Calculated properties

- initially clean amorphous InGaZnO4 after adsorption of 12.0 HF/nm², cell area 1.16 nm²: rev-vdW-DF2//r2SCAN+rVV10 (remark: a rebuilt layer, which a real surface needn't reach; one patch of a glass that a learned potential made) shift of the vacuum level from the unmodified surface (against the potential deep in the slab) 0.86 eV
- polar orthorhombic (Pca21) Hf0.5Zr0.5O2 with Y on 3.12% of the cation sites and Ta on 3.12% of the cation sites, zero pressure, one Hf15Zr15YTaO64 SQS: r²SCAN (remark: not checked against measurements) mean optical permittivity 4.87
- β-silicon nitride, Au in an interstitial position, charge state +1: r²SCAN (remark: such values missed their lab check; the frozen core may make Si's shifts 10 to 20% too large) initial-state Si 2p binding-energy shift from the perfect crystal (mean over 3 atoms 2.7 Å from the defect's centre) 0.74 eV, initial-state Si 2p binding-energy shift from the perfect crystal (mean over 3 atoms 3.1 Å from the defect's centre) 0.65 eV
- cubic scandium trialuminide (Pm-3m), Ir on the Sc site, Δμ_i ≤ 0 and vacancy E_f ≥ 0 as the only bounds on the rich limits, no limits from other compounds: optB86b-vdW on r2SCAN geometries (remark: not checked against measurements) solution energy (Al-rich, Ir from bulk Ir) -0.52 eV, solution energy (Sc-rich, Ir from bulk Ir) 1.40 eV
- am-HfO2 with 6.7 F per nm² of surface, ligand transfer F* + In(CH3)3 → CH3* + InF(CH3)2, which hands CH3 to a top Hf atom (originally bonded to 5 F and 1 O), cell area 1.19 nm²: r2SCAN+rVV10 (remark: one patch of a glass that a learned potential made; the surface is metastable, as it has a lower form) C-Hf distance at the transition state (a bond that the reaction forms) 2.31 Å, In-F distance at the transition state (a bond that the reaction forms) 2.17 Å, In-C distance at the transition state (a bond that the reaction breaks) 2.94 Å, lower bound on the transition state's imaginary frequency 24 cm-1
- H-terminated Si(100)-(2×1) (one H per dimer atom), etch step (*Si)2(*SiH)SiF + HF(g) + H2O(g) → (*Si)2SiF2 + *SiH2 + H2O(g) (HF breaking the Si-Si dimer bond, with H2O as the proton's relay; biaxially strained by -2%), in-plane cell area of 1.14 nm²: HSE06-D3(BJ)//r2SCAN+rVV10 (remark: its k-points omit Γ, so the gap may be too wide) theoretical gap of the thin slab with its surface states (before the step) 2.07 eV, highest occupied level of the slab (before the step, relative to vacuum) -5.50 eV, lowest unoccupied level of the slab (before the step, relative to vacuum) -3.44 eV, theoretical gap of the thin slab with its surface states (at the transition state) 2.08 eV, theoretical gap of the thin slab with its surface states (after the step, with any gaseous product gone) 2.09 eV, highest occupied level of the slab (after the step, with any gaseous product gone, relative to vacuum) -5.53 eV
- gas-phase reaction SiH4 + HF → SiH3F + H2: transition-state theory on r2SCAN-D4//PBE0-D3(BJ) (remark: not checked against measurements; the barrier from the reactants' complex may be much higher) log10 of the rate per molecule in s⁻¹ under 100 Pa of the co-reactant (200 °C) -8.3, log10 of the rate per molecule in s⁻¹ under 100 Pa of the co-reactant (300 °C) -6.1, log10 of the rate per molecule in s⁻¹ under 100 Pa of the co-reactant (400 °C) -4.6
- amorphous Al2O3 with 7.2×10¹⁴ OH/cm², reaction O-H* + Mo(NtBu)2(NMe2)2 → O-Mo(NtBu)2(NMe2)* + HNMe2 (Mo(NtBu)2(NMe2)2 = bis(tert-butylimido)bis(dimethylamido)molybdenum) at a full inhibitor layer of aniline (bound by aniline + OH* → C6H6N* + H2O; 4.5 per nm²), less one molecule per cell,, supercell area of 1.11 nm²: optB88-vdW//r2SCAN+rVV10 (remark: not checked against measurements; from a constrained structure, not a true saddle; one patch of a glass that a learned potential made; the slab has a lower form) transition-state energy (relative to the separated reactants) 5.04 eV, shift of the transition-state energy by the inhibitor (inhibited less uninhibited surface, each at its best site) 6.32 eV
- methyl-terminated amorphous SiO2 with residual OH (2.8 Si-CH3 and 1.4 OH per nm²), a model of SiOCH, reaction O-[C3H9Si]* + TiBr4 → O-TiBr3* + [C3H9Si]Br at a full inhibitor layer of (dimethylamino)trimethylsilane (bound by SiMe3(NMe2) + H* → SiC3H9* + C2H7N; 0.7 per nm²), 10 Pa gas pressure, 1.45 nm² cell: transition-state theory on optB88-vdW//r2SCAN+rVV10 (remark: not checked against measurements; one patch of a glass that a learned potential made; the slab may have a lower form; with estimated vibrations) log10 of the rate constant of the reaction from the adsorbed state in s⁻¹ (400 °C) -0.7
- bare (0001) face of ruthenium, reaction Ru(EtCp)2 → C14H17Ru* + H* (by C-H scission; Ru(EtCp)2 = bis(ethylcyclopentadienyl)ruthenium) at a full inhibitor layer of thiophene (bound by thiophene → C4H4S*; 2.5 per nm²), supercell area of 1.57 nm²: r2SCAN+rVV10 reacting C-H distance at the transition state 1.63 Å, reacting H-Ru distance at the transition state 1.74 Å, reacting C-Ru distance at the transition state 2.22 Å
- neutral N atom interacting with a neutral Te atom in vacuum, lowest-energy state found, zero impact parameter, as a function of c.m. collision energy: scalar-relativistic ωB97M-V (remark: not checked against measurements) distance of closest approach (at 1000 eV) 0.4556 Å, distance of closest approach (at 3000 eV) 0.2907 Å
- freestanding ZrO2 membrane with (101) faces and 8 cation layers, derived from the polar oIII polymorph (Pca2_1), polar axis c, with 1 × (O²⁻ added on the positive face and O²⁻ taken off on the negative face) per 37 Å² cell: one-shot HSE06 on r2SCAN+rVV10 orbitals and geometries (remark: not checked against measurements; includes the effect of the field from its faces' net charge) excess energy per surface area (mean of both faces, relative to the crystal) 1.702 J/m², energy relative to the bulk monoclinic (P21/c) phase 554.8 meV per cation, energy change from the bare film (per pair of charges put on the faces, negative if favorable) -0.361 eV
- gas-phase reaction AlH3 + H2O → AlH2(OH) + H2: PBE0-D3(BJ) (remark: not checked against measurements; the reactants first form a complex; the barrier from the reactants' complex may be much higher) activation enthalpy at 298 K (one step, from separated reactants) -32.6 kJ/mol, activation entropy at 298 K and 1 bar (one step, from separated reactants) -130 J/(mol K)
- P21/c ZrO2 with 3.12% of the cations replaced by Sr, charge-balanced by O vacancies at 1.56% site concentration, film constrained in plane to the (111) net of the polar phase, biaxially strained by +2%, own lowest-energy orientation, alloy modeled by one Zr31SrO63 SQS: r2SCAN+rVV10 mean Bader charge of Sr 1.59 e, mean Bader charge of Zr 2.67 e, mean Bader charge of O -1.34 e
- gas-phase dissociative electron attachment e⁻ + P(iPr)Cl2 → P(iPr)Cl + Cl⁻: PBE0-D3(BJ)//ωB97X-D3(BJ) (remark: not checked against measurements) thermochemical threshold energy at 0 K -0.07 eV
- dissociative electron ionisation of an isolated CHF2O molecule into COF2⁺, atomic hydrogen and 2 outgoing electrons, parent molecule: difluoromethoxy radical: PBE0-D3(BJ)//ωB97X-D3(BJ) (remark: not checked against measurements) thermochemical threshold energy at 0 K 12.97 eV
- gaseous SiH3(OAc)⁻, doublet, anion of: (acetato)silane: ωB97X-D3(BJ) (remark: the ion is at best metastable) Hirshfeld charge on the Si atom 0.21 e, least positive Hirshfeld charge on one lone H on the central Si -0.17 e, most positive Hirshfeld charge on one lone H on the central Si -0.13 e, Hirshfeld charge on the acetato ligand -0.77 e, Hirshfeld spin population on the Si atom 0.04, Hirshfeld spin population on each lone H on the central Si 0
- rutile SnO2 (P42/mnm), Mg on Sn's site, charge 0, spin 1, about C2v symmetry, nucleus: Sn with 6 O at 2.03 to 2.08 Å, 3.58 Å from the atom with the most spin, mean of 4 alike: PBEsol on HSE06 geometries (remark: not a gapped ground state in this method; the isotropic part lacks core polarization) isotropic ¹¹⁹Sn hyperfine coupling a 25.4 MHz, axial ¹¹⁹Sn hyperfine coupling b (A∥ = a + 2b) -0.39 MHz
- loss of one Cl atom from adsorbed MoO2Cl2 to the Mo(321) surface, leaving MoO2Cl* and Cl*: rev-vdW-DF2 (remark: this method puts whole depositions too far uphill) reaction energy (each species adsorbed separately) -0.67 eV
- bare (111) face of copper, reaction Zr(NMe2)4 → Zr(NMe2)3* + NMe2* (Zr(NMe2)4 = tetrakis(dimethylamido)zirconium) at a full inhibitor layer of acetic acid (bound by AcOH → C2H3O2* + ½ H2; 6.7 per nm²), 10 Pa gas pressure, 1.48 nm² cell: transition-state theory on optB88-vdW//r2SCAN+rVV10 (remark: not checked against measurements; an unconfirmed saddle; the inhibitors move aside, over an unknown barrier; with estimated vibrations) log10 of the rate constant of the reaction from the adsorbed state in s⁻¹ (250 °C) -3.3
- Hf0.5Zr0.5O2 in the tetragonal P42/nmc phase with 6.25% titanium substitution on the cation sublattice, film constrained in plane to the (111) net of the polar phase, biaxially strained by 0%, own lowest-energy orientation, alloy modeled by one Hf15Zr15Ti2O64 SQS: r²SCAN (remark: not checked against measurements) shortest edge of the pseudocubic cell 5.077 Å, middle edge of the pseudocubic cell 5.094 Å, longest edge of the pseudocubic cell 5.235 Å
- B in place of one Ni atom in the top plane of the Ni-terminated δ-Ni2Si(100) surface, axes b < a < c: rev-vdW-DF2 height of B above the clean surface's top atoms -0.57 Å, displacement of B from the lattice site 0.61 Å, distance from B to the nearest Ni 1.98 Å, distance from B to the nearest Si 2.17 Å, Bader charge of B -0.44 e, largest displacement of a host atom 0.20 Å
- wurtzite GaN in which Ca replaces 12.5% of the cations and 4.17% of the N sites are left vacant for charge compensation, zero pressure, one Ga42Ca6N46 SQS: r²SCAN (remark: not checked against measurements) lattice constant a 3.259 Å, lattice constant c 5.221 Å
- amorphous In-Zn oxide (In:Zn = 1:3), Zn atom (neighbours O at 2.00, 2.01, 2.01 and 2.08 Å; H at 2.13 Å; nearest metal Zn at 2.91 Å; 2.13 Å from the defect) at interstitial H (charge 0; as H on metal; nearest metals Zn at 1.7 Å, Zn at 2.1 Å, Zn at 2.5 Å, Zn at 2.8 Å and Zn at 3.1 Å): LAK on r2SCAN geometries (remark: a learned potential made the glass; the structure isn't a minimum in HSE06; the isotropic part lacks core polarization; this form is never the stable one in HSE06) isotropic ⁶⁷Zn hyperfine coupling -15.4 MHz, principal ⁶⁷Zn hyperfine value (smallest in size) -10.4 MHz, principal ⁶⁷Zn hyperfine value (middle in size) -16.4 MHz, principal ⁶⁷Zn hyperfine value (largest in size) -19.5 MHz